Simulation summary

r²SCAN gives Y2CuNi in P4/mmm a near-Fermi-level density of states (DOS, window half-width ≈ 0.2 eV) of 0.686 states/eV per atom, a Drude ħω_p (rms average over x, y and z) of 5.647 eV, an intraband plasma energy for polarisation parallel to the basal plane of 5.705 eV, an intraband plasma frequency ω_p (E ∥ c) of 5.528 eV, a direction-averaged ρλ of 8.895 10⁻¹⁶ Ω m² and an ab-plane ρ × λ of 8.615 10⁻¹⁶ Ω m².

rSCAN gives Ta2WTi in No. 225 (in the Ta2WRu lattice) a near-Fermi-level density of states (DOS, window half-width ≈ 0.2 eV) of 1.335 states/eV per atom.

WC gives CuAlBi in No. 186 a near-Fermi-level density of states (DOS, window half-width ≈ 0.2 eV) of 0.415 states/eV per atom.

mTASK predicts that LiBaGaBi2 in I-4m2 (on the lattice of LiBaAlBi2) has a near-Fermi-level density of states (DOS, window half-width ≈ 0.2 eV) of 0.007 states/eV per atom.

rev-vdW-DF2 gives Au4CuGa in Cmmm a near-Fermi-level density of states (DOS, window half-width ≈ 0.2 eV) of 0.338 states/eV per atom.

AM05 gives Mg3Pt2Au in No. 123 ((110) biaxial strain, ε = +1.5%) a near-Fermi-level density of states (DOS, window half-width ≈ 0.2 eV) of 0.247 states/eV per atom, a strain-induced change in total energy of 3.884 meV per atom and a mean biaxial stress (tension positive) of 2.506 GPa.

r²SCAN predicts that La2Si2Te in R-3m has a near-Fermi-level density of states (DOS, window half-width ≈ 0.2 eV) of 0.380 states/eV per atom, a Drude ħω_p (rms average over x, y and z) of 4.314 eV, an intraband plasma energy for polarisation parallel to the basal plane of 5.235 eV, an intraband plasma frequency ω_p (E ∥ c) of 1.020 eV, a direction-averaged ρλ of 19.77 10⁻¹⁶ Ω m² and an ab-plane ρ × λ of 13.52 10⁻¹⁶ Ω m².

DFT-LDA gives Sc4PAsBi2 in P2/m a near-Fermi-level density of states (DOS, window half-width ≈ 0.2 eV) of 0.295 states/eV per atom.

HSE predicts that D019 Ni3Sn ((0001) biaxial strain, ε = +1.6%) has a near-Fermi-level density of states (DOS, window half-width ≈ 0.2 eV) of 0.342 states/eV per atom, a strain-induced change in total energy of 6.584 meV per atom and a mean biaxial stress (tension positive) of 5.040 GPa.

rMS-RPBEl predicts that Ru2AlSi2 in No. 164 (in the Co2AlSi2 lattice) has a near-Fermi-level density of states (DOS, window half-width ≈ 0.2 eV) of 0.469 states/eV per atom.

AM05 predicts that Hf2C in No. 164 has a near-Fermi-level density of states (DOS, window half-width ≈ 0.2 eV) of 0.647 states/eV per atom and an average Fermi velocity of 3.302 10⁵ m/s.

SCAN predicts that Ti2RuZn in P4/mmm (+1% uniaxial strain along [001]) has a near-Fermi-level density of states (DOS, window half-width ≈ 0.2 eV) of 0.387 states/eV per atom and an average Fermi velocity of 3.168 10⁵ m/s.

HSE gives KSrZr2O6 in P4/mmm a near-Fermi-level density of states (DOS, window half-width ≈ 0.2 eV) of 0.448 states/eV per atom.

r²SCAN+D4 gives AgGaSSe in No. 160 a near-Fermi-level density of states (DOS, window half-width ≈ 0.2 eV) of 0.465 states/eV per atom.

SCAN+rVV10 gives CaPdGaGe in No. 160 a near-Fermi-level density of states (DOS, window half-width ≈ 0.2 eV) of 0.424 states/eV per atom and an average Fermi velocity of 6.099 10⁵ m/s.

HSE12s predicts that La2RhPd in No. 123 has a near-Fermi-level density of states (DOS, window half-width ≈ 0.2 eV) of 0.556 states/eV per atom.

r²SCAN predicts that NbMoN in No. 31 has a near-Fermi-level density of states (DOS, window half-width ≈ 0.2 eV) of 0.656 states/eV per atom, a Drude ħω_p (rms average over x, y and z) of 4.865 eV and a direction-averaged ρλ of 9.435 10⁻¹⁶ Ω m².

AM05 gives CaAg2In in No. 225 a near-Fermi-level density of states (DOS, window half-width ≈ 0.2 eV) of 0.426 states/eV per atom.

DFT-LDA predicts that Pt3Pd in No. 65 has a near-Fermi-level density of states (DOS, window half-width ≈ 0.2 eV) of 1.784 states/eV per atom and an average Fermi velocity of 3.388 10⁵ m/s.

PBEsol+SOC gives WNi8 in No. 139 a near-Fermi-level density of states (DOS, window half-width ≈ 0.2 eV) of 1.210 states/eV per atom.

LAK predicts that MgHfAg2 in No. 225 has a near-Fermi-level density of states (DOS, window half-width ≈ 0.2 eV) of 0.461 states/eV per atom and an average Fermi velocity of 5.697 10⁵ m/s.

r²SCAN gives SrHg3Ga in No. 107 (in the SrZn3Ga lattice) a near-Fermi-level density of states (DOS, window half-width ≈ 0.2 eV) of 0.342 states/eV per atom.

MS-B86bl gives Nb3WCN2 in No. 44 a near-Fermi-level density of states (DOS, window half-width ≈ 0.2 eV) of 0.350 states/eV per atom.

r²SCAN+D3(BJ)-ATM predicts that Nb2Ag in I4/mcm (on the lattice of Nb2Pd) (remark: doubtful: the average over energy may be far from the value at the Fermi level itself, and can even change the other way) has a near-Fermi-level density of states (DOS, window half-width ≈ 0.2 eV) of 1.026 states/eV per atom.